First-principles data

According to SevenNet-l3i5 (machine-learned potential), orthorhombic LaPtGa2Ge (#42) has an enthalpy of mixing ΔH_mix from the I4mm end members LaPtGa3 and LaPtGe3 of -30.31 meV/atom.